| compound | space group | method | remark | computed band gap [eV] |
|---|---|---|---|---|
| Sr3Sn2O7 | #139 | hybrid DFT (HSE06) | - | 3.9 |
| Li7PtO6 | #146 | hybrid DFT (HSE06) | - | 0.2 |
| Mn5Co24 | I-43m | DFT (r2SCAN) | - | 0.0 |
| Pr3Si6N11 | P4bm | hybrid DFT (HSE06) | 4f levels left out | 4.1 |